Computed values

compound	space group	system	method	result
LiLa4AgO8	Cmmm	-	vdW-DF-cx	enthalpy of formation -2.85 eV/atom
LuTaO4	Cmmm	-	DFT (PBEsol)	bulk elastic modulus 195 GPa
InGa3N3Sb	P3m1	-1.5% biaxial strain in the (0001) plane	DFT-LDA	electronic density of states near the Fermi level (within about 0.2 eV) 0.128 states/eV per atom
ZrGeO4	I41/a	+1.5% uniaxial strain along [001]	GLLB-SC	calculated minimum direct band gap 6.939 eV